Crystal	Space group	System	Method	Remark	Result
AlCl3 adsorbed on bare NiAl(110)	-	coverage 1.08 per nm², intact	rev-vdW-DF2	-	shortest bond from adsorbate Al to surface Ni 2.34 Å
elementary step CH3NH2* → CH3NH* + H* at the Al/Rh-terminated (110) surface of RhAl	-	-	rev-vdW-DF2	-	N-H distance in the transition state (breaking bond) 1.66 Å; magnitude of the transition state's imaginary frequency (rigid slab) 566 cm-1; net Bader charge on the adsorbate in the transition state -0.52 e; zero-point correction to the forward barrier -0.25 eV
initially clean rutile TiO2(110) with 5.2 O atoms per nm² each replaced by 2 Cl atoms	-	removal of one surface atom as TiCl4(g), 1.15 nm² supercell	r²SCAN+rVV10	not checked against measurements; a rebuilt layer, which a real surface needn't reach; an upper bound; sensitive to the slab's thickness	removal energy (at the easiest site found, with any ligands taken from the surface) 3.14 eV
HF-induced Ge–H bond breaking in the SiGe model cluster GeH(SiH3)(OH)–H in water	-	extra explicit waters: 3, etchant: 1 M, mechanism: direct (no adduct), path: alternative to the lowest found	PBE0-D3(BJ)/SMD//B3LYP-D4	this method missed its lab check; ωB97M-V's barriers for Ge and SiGe are far above those from measured etch rates	Gibbs energy barrier at 25 °C (largest rise from the reactants or any minimum reached first) 120.1 kJ/mol
isolated slab with 6 metal-atom layers built from bulk P21/c HfO2 in the (001) orientation	-	bare 1×2 slab	r²SCAN+rVV10	not checked against measurements	mean bond length in cation layer 1 (counted from the surface, mean of both faces) 2.040 Å; mean bond length in cation layer 2 (counted from the surface, mean of both faces) 2.122 Å; mean bond length in cation layer 3 (counted from the surface, mean of both faces) 2.124 Å
amorphous SiO2 with 4.1 OH per 100 Å² of surface	-	reaction [C6H4N3]* + Ru(tmm)(CO)3 → [C6H4N3]Ru(tmm)(CO)2* + CO (Ru(tmm)(CO)3 = tricarbonyl(trimethylenemethane)ruthenium) at a full inhibitor layer of benzotriazole (bound by benzotriazole + OH* → C6H4N3* + H2O; 2.1 per nm²), less one molecule per cell,, 1.45 nm² surface unit cell, gas-phase pressure of 10 Pa	transition-state theory on optB88-vdW//r²SCAN+rVV10	not checked against measurements; a lower path may exist; an unconfirmed saddle; one patch of a glass that a learned potential made; the reference layer relaxed to a lower form; the slab has a lower form; with estimated vibrations	log10 of the net rate per site in s⁻¹, ignoring competing reactions (150 °C) -14.6; log10 of the net rate per site in s⁻¹, ignoring competing reactions (250 °C) -12.0; log10 of the net rate per site in s⁻¹, ignoring competing reactions (350 °C) -10.2
Sn single atom + 21.8° 5/7 tilt GB (N-N bonds) in free-standing h-BN monolayer	-	at the first-order saddle point of the penetration path	r²SCAN+rVV10	-	height above the sheet's mid-plane -0.04 Å; Bader charge of Sn 1.65 e; Hirshfeld moment of Sn 0.00 μB; net spin moment 0 μB; shortest Sn-N distance 2.01 Å; shortest Sn-B distance 2.12 Å
gaseous GeCp2	-	name: bis(cyclopentadienyl)germanium	binary-encounter-Bethe (BEB) theory on Hartree-Fock orbitals with an ωB97M-V threshold	not checked against measurements	peak total electron-impact ionization cross section 25.8 Å²; electron energy at the peak of the ionization cross section 69 eV
amorphous InGaZnO4 (cooled at 270 K/ps)	-	O atom (bonded to 1 In and 2 Ga; 3.04 Å from the defect) at interstitial H (charge -1; as a hydroxyl; nearest metals Zn at 2.5 Å, Ga at 2.8 Å, In at 2.9 Å, Zn at 3.0 Å and Ga at 3.1 Å)	HSE06 on r²SCAN geometries	such values missed their lab check; a learned potential made the glass; metals trap two of the electrons, and in HSE06 such forms are almost never as stable as charge +1; includes a lasting rearrangement of the glass	quadrupole coupling C_Q of ¹⁷O 5.48 MHz
wurtzite gallium nitride	P63mc	Ge–vacancy defect pair (GeGa–VGa), charge -2, atom: Ge with 4 N at 1.79 to 1.91 Å, part of the defect	r2SCAN	-	Bader charge of Ge (ground state) 2.02 e
3C-SiC	F-43m	Rh on Si's site, charge +1, no free-carrier scattering	PBEsol (partly with r²SCAN force constants) + T-matrix and Boltzmann transport	the same calculation in r2SCAN missed its lab check on dopants that give free carriers; the defect's scattering is probably a little low; may not be converged in the phonon mesh; from a small supercell, whose images affect the defect strongly	lattice thermal conductivity at 300 K (1e17 defects/cm³) 478 W/(m K); lattice thermal conductivity at 300 K (1e18 defects/cm³) 450 W/(m K); lattice thermal conductivity at 300 K (1e19 defects/cm³) 361 W/(m K); lattice thermal conductivity at 300 K (1e20 defects/cm³) 197 W/(m K)
F_i in a-In-Ga-Zn-O (In:Ga:Zn = 5:1:6)	-	fluoride site in the -1 state, F–cation distances 1.98 Å (Ga) and 2.30 Å (Zn), EF at the CB edge, ref. ½F2	HSE06 (relaxed in HSE06)	a learned potential made the glass; not checked against measurements; one site in one model	formation energy (charge -1) -3.00 eV
SiCl3OCH(CH3)2 on the silicon-terminated (021) surface of C49-phase TiSi2 (lattice parameters a < c < b)	-	-	RPBE//rev-vdW-DF2	the same calculation in rev-vdW-DF2 missed its lab check	adsorption energy (negative if bound) 0.25 eV; formation energy (against CH4(g), H2O(g), SiH4(g), HCl(g) and H2(g)) 0.01 eV
gas-phase reaction AsH2(OtBu) → AsH2 + OtBu	-	-	a collision-limit estimate on PBE0-D3(BJ)	not checked against measurements	log10 of an upper bound on the high-pressure rate constant in s⁻¹ (200 °C) -10.3; log10 of an upper bound on the high-pressure rate constant in s⁻¹ (300 °C) -5.3; log10 of an upper bound on the high-pressure rate constant in s⁻¹ (400 °C) -1.7
SiHF3* → SiHF2* + F* on Ir(111)	-	-	r²SCAN+rVV10//rev-vdW-DF2	the same calculation in rev-vdW-DF2 missed its lab check; it probably has a faster way to split	activation barrier from the adsorbed reactant 0.92 eV; energy of the transition state relative to the gas-phase reactant 0.59 eV
vitreous Si4O5N2	-	one Kr atom, most stable location in one simulation box, center-to-nearest-atom distance in undisturbed glass: 3.15 Å, shortest contact: Kr···O 3.20 Å	PBE0-D3(BJ) on r²SCAN+rVV10 geometries	not checked against measurements; a learned potential made the glass	solution energy (from the free gas, negative if bound) -0.27 eV